PBEsol predicts that AgIn (#12) (-1.5% (001) biaxial strain) has a lowest zone-center optical phonon frequency (negative if imaginary) of 65.94 cm-1.
PBE gives Sn3Ge5 (P3m1) a lowest zone-center optical phonon frequency (negative if imaginary) of 30.74 cm-1.
SevenNet-0 (machine-learned potential) gives LaYSc2O6 (#155) a lowest zone-center optical phonon frequency (negative if imaginary) of -153.2 cm-1.
PBE gives CuInF4 (Cmmm) a lowest zone-center optical phonon frequency (negative if imaginary) of 55.88 cm-1.
PBEsol predicts that Ga2PSb (#156) (fixed In2PSb cell) has a lowest zone-center optical phonon frequency (negative if imaginary) of 60.98 cm-1.
PET-OMat-S (machine-learned potential) predicts that In2BiBr (Imm2) (remark: doubtful: it relaxed to a cell whose proportions differ from the given one's by over 8%) has a lowest zone-center optical phonon frequency (negative if imaginary) of 15.20 cm-1.
MACE-MPA-0 (machine-learned potential) predicts that HgCdTe2 (#186) has a lowest zone-center optical phonon frequency (negative if imaginary) of 18.77 cm-1.
r²SCAN predicts that Ge4Si (#119) has a lowest zone-center optical phonon frequency (negative if imaginary) of 69.04 cm-1.
PBEsol gives Al4As3Bi (#156) a lowest zone-center optical phonon frequency (negative if imaginary) of 32.19 cm-1.
optB88-vdW predicts that ReSSe (#160) has a lowest zone-center optical phonon frequency (negative if imaginary) of 160.8 cm-1.
PET-OMat-S+D3(BJ) (machine-learned potential) gives InAs (P63mc) (on the lattice of InSb) a lowest zone-center optical phonon frequency (negative if imaginary) of 48.13 cm-1.
PET-OMAD-S (machine-learned potential) predicts that Sn5STe4 (#139) has a lowest zone-center optical phonon frequency (negative if imaginary) of -99.31 cm-1.
PET-OMAD-S (machine-learned potential) predicts that KNbH3 (Pm-3m) (+1% biaxial strain in the (111) plane) has a lowest zone-center optical phonon frequency (negative if imaginary) of 81.82 cm-1.
MACE-MPA-0 (machine-learned potential) predicts that FeCo2PtNi4 (#115) has a lowest zone-center optical phonon frequency (negative if imaginary) of 118.4 cm-1.
PBEsol gives Hf2WSiO8 (#119) a lowest zone-center optical phonon frequency (negative if imaginary) of -85.31 cm-1.
PET-OMAD-S (machine-learned potential) gives lithium monoarsenide (#194) a lowest zone-center optical phonon frequency (negative if imaginary) of -94.80 cm-1.